cubic In2O3, nitrogen replacing oxygen paired with aluminum replacing indium (N(O)–Al(In)), charge +2, spin 1/2, on the In site with 6 O at a mean 2.19 Å, about C1 symmetry, nucleus: O with 1 N at 1.37 Å and 2 In at 2.28 to 2.36 Å, 1.37 Å from the atom with the most spin by PBEsol on HSE06 geometries -> isotropic part of the ¹⁷O hyperfine tensor -11.4 MHz, electron–nuclear dipolar coupling constant T for ¹⁷O (A∥ = A_iso + 2T) -37.3 MHz, ¹⁷O CQ -10.3 MHz, net unpaired spin inside the atomic Voronoi polyhedron 0.224 electrons
hydrogen-free silicon oxycarbide glass with 9 atomic percent carbon (simulated as Si42C10O64), reaction Si-C + H2S → Si-SH + H-C of one molecule with one Si-C bond, at one 1.88 Å bond picked as typical, with the attacked Si bonded to 2 O and 2 C, and the leaving C to 4 Si at angles of 87°, 109° and 139° to the bond, in the product by r²SCAN+rVV10 (remark: the glass is a bond-switching model) -> Si–C distance (attacked atom to leaving atom) 2.89 Å, distance of the molecule's sulfur atom from the attacked silicon atom 2.23 Å, distance of the transferred hydrogen atom from the molecule's sulfur atom 2.10 Å, leaving C–transferred H separation 1.09 Å
Bi_6 cluster on uncovered β-Si3N4(0001), unreacted with the surface by HSE06+D3(BJ)//r²SCAN+rVV10 (remark: the same calculation in r2SCAN+rVV10 missed its lab check; a larger cell may hold a lower, longer shape; the surface is metastable, as it has a lower form) -> E_upright/heaped − E_flat 1.81 eV
short-circuited TiN(111)/Hf0.5Zr0.5O2(001)/TiN(111) capacitor with a polar Pca2_1 film and Ti-terminated electrodes, 8 cation planes thick, ordered alloy, rock-salt TiN strained to fit the film, abrupt single-domain model, polarization counted from cubic fluorite, with Ti in place of all the outermost cations at its top interface, polarized away from the top interface by LDA on r²SCAN+rVV10 geometries (remark: the same calculation in HSE06 missed its lab check; the film became distorted at an interface) -> Φn (P pointing toward the interface) 0.32 eV
amorphous indium zinc oxide with an atomic In:Zn ratio of 5:1, O atom (bonded to 4 In; 3.98 Å from the defect) at an O vacancy holding one H (charge +1; as H on metal; the missing O was bonded to 3 In; nearest metals In at 2.0 Å, In at 2.0 Å, In at 2.2 Å, Zn at 3.3 Å and In at 3.6 Å) by LAK on r²SCAN geometries (remark: such values missed their lab check; a learned potential made the glass) -> electric quadrupole coupling constant C_Q of the O-17 nucleus -2.89 MHz
wurtzite ZnO (space group P63mc), Pt on Zn's site, net spin 2 μB at charge +2 and 1 μB at charge +1 by DD-r²SCAN (remark: the spin is unsure; the carrier changes its orbital on the way; such barriers missed their lab check, and real ones can be far lower) -> Marcus barrier height for electron trapping at the defect with charge +2 0.45 eV, ΔEb for hole capture, q = +1 (classical, from potential energy curves along the configuration coordinate) 0.02 eV, Marcus activation energy for hole capture by the defect in charge state +1 0.00 eV
OsAl (space group Pm-3m), sodium replacing osmium (Na(Os)), rich limits set by the pure elements or spontaneous vacancies, ignoring other compounds by optB86b-vdW on r²SCAN geometries (remark: not checked against measurements) -> defect formation energy of dissolved Na, Os-rich chemical potentials, bulk Na reference 2.18 eV, defect formation energy of dissolved Na, Al-rich chemical potentials, bulk Na reference 1.45 eV
gaseous Cu(nacnac)(C2H4), name: (N,N'-dimethyl-2,4-pentanediiminato)(ethylene)copper by binary-encounter-Bethe (BEB) theory on G0W0 levels//ωB97X-D3(BJ) (remark: not checked against measurements) -> total cross section for ionization by electron impact at 50 eV 30.7 Å², total cross section for ionization by electron impact at 70 eV 32.9 Å², total cross section for ionization by electron impact at 100 eV 32.7 Å², total cross section for ionization by electron impact at 200 eV 27.0 Å², total cross section for ionization by electron impact at 500 eV 16.7 Å², total cross section for ionization by electron impact at 1000 eV 10.3 Å²